{"compound": "wurtzite GaAs(21-30) surface", "space_group": "P6_3mc", "system": "top layer GaAs, then GaAs, from the bulk band edges", "method": "HSE06", "ionization potential [eV]": 5.2, "measured": "GaAs (F-43m): ionisation energy 5.56 eV"}
{"compound": "CsGdSiS4(011) surface", "space_group": "P2_12_12_1", "system": "top layer a half-occupied layer of S, then a half-occupied layer of Gd, S, Si, a half-occupied layer of S and S, from the bulk band edges", "method": "r2SCAN+rVV10", "ionization potential [eV]": 6.0}
{"compound": "Na2BaMg(PO4)2(01-12) surface", "space_group": "P-3", "system": "top layer O, then NaO, from the bulk band edges", "method": "HSE06", "ionization potential [eV]": 7.8}
{"compound": "red HgI2(113) surface", "system": "top layer I, then Hg, from the bulk band edges", "method": "r2SCAN+rVV10", "ionization potential [eV]": 6.4}
{"compound": "Cu2CoSiO5(001) surface", "space_group": "C2/m", "system": "top layer O, then 2 Cu, from the bulk band edges", "method": "r2SCAN+U", "ionization potential [eV]": 5.7}
{"compound": "Ag2Al2Se3S(110) surface", "space_group": "C2", "system": "top layer Se, then Al, from the bulk band edges", "method": "r2SCAN", "ionization potential [eV]": 6.2}
{"compound": "SrBiTaO6(10-12) surface", "space_group": "P-31c", "system": "top layer 2 O, then O, from the bulk band edges", "method": "HSE06", "ionization potential [eV]": 8.3}
{"compound": "SnGe4O9", "space_group": "C2", "system": "(100) surface, ending in O over Ge (out of GeO), O (out of GeO) and O, from the bulk band edges", "method": "r2SCAN", "ionization potential [eV]": 7.7}
{"compound": "Mg3MoO6(11-20) surface", "space_group": "R3", "system": "top layer O, then 2 O, from the bulk band edges", "method": "r2SCAN", "ionization potential [eV]": 7.9}
{"compound": "BiPS4(011) surface", "space_group": "Ibca", "system": "top layer 2 S, then BiS3, from the bulk band edges", "method": "r2SCAN+rVV10", "ionization potential [eV]": 6.2}
{"compound": "Sc2TeS2", "space_group": "Immm", "system": "(001) surface, ending in half a plane of Te over Sc, from the bulk band edges", "method": "r2SCAN+rVV10", "ionization potential [eV]": 6.3}
{"compound": "TeSe2(111) surface", "space_group": "C2/m", "system": "top layer TeSe2, then TeSe2, from the bulk band edges", "method": "r2SCAN+rVV10", "ionization potential [eV]": 5.1}
{"compound": "CaCuCrS3", "space_group": "P21/m", "system": "(10-1) surface, ending in Ca over S, from the bulk band edges", "method": "HSE06", "ionization potential [eV]": 3.1}
{"compound": "BaFe4O7(0001) surface", "space_group": "P6_3/m", "system": "top layer BaO, then Fe, from the bulk band edges", "method": "r2SCAN+U", "ionization potential [eV]": 3.6}
{"compound": "KZn(HPO4)(H2PO4)·H2O(110) surface", "space_group": "P-1", "system": "top layer H (out of HO), then H (out of HO), O (out of HO), K, O (out of HO) and H2PO, from the bulk band edges", "method": "HSE06", "ionization potential [eV]": 6.7}
{"compound": "beta-La2WO6(100) surface", "system": "top layer a half-occupied layer of La4O2, then 4 O, from the bulk band edges", "method": "HSE06", "ionization potential [eV]": 6.4}
{"compound": "La3Gd5O12(101) surface", "space_group": "I2_12_12_1", "system": "top layer O, then GdO, La2O2, GdO, O and LaO2, from the bulk band edges", "method": "HSE06", "ionization potential [eV]": 5.3}
{"compound": "B1 PbTe(210) surface", "system": "top layer a half-occupied layer of PbTe, then PbTe, from the bulk band edges", "method": "r2SCAN+rVV10", "ionization potential [eV]": 4.8, "measured": "PbTe (Fm-3m): ionisation energy 5 eV (photoemission threshold)"}
{"compound": "Cs3SbO3(100) surface", "space_group": "P2_13", "system": "top layer 2 Cs, then O, from the bulk band edges", "method": "HSE06", "ionization potential [eV]": 3.7}
{"compound": "Ag2SnTeS2(100) surface", "space_group": "Cmc2_1", "system": "top layer Ag, then S, from the bulk band edges", "method": "HSE06", "ionization potential [eV]": 5.7}
{"compound": "AgTaF6(102) surface", "space_group": "P4_2/mcm", "system": "top layer F, then F and F, from the bulk band edges", "method": "r2SCAN", "ionization potential [eV]": 7.8}
{"compound": "Rb3Er(PO4)2(10-10) surface", "space_group": "P-3m1", "system": "top layer Rb (out of RbPO), then O, PO (out of RbPO) and 2 O, from the bulk band edges", "method": "HSE06", "remark": "4f levels left out", "ionization potential [eV]": 5.7}
{"compound": "Rb2HgSnTe4(101) surface", "space_group": "I-42m", "system": "top layer a half-occupied layer of RbSn, then Te, from the bulk band edges", "method": "HSE06", "ionization potential [eV]": 4.9}
{"compound": "MgNb2O4(011) surface", "space_group": "Pbcm", "system": "top layer 2 O, then MgNb, from the bulk band edges", "method": "HSE06", "ionization potential [eV]": 4.7}